RPBE on r²SCAN geometries predicts that chromium replacing aluminum (Cr<sub>Al</sub>) in AlMo<sub>3</sub> (#223) has an atomic magnetic moment of chromium of 1.44 Bohr magnetons.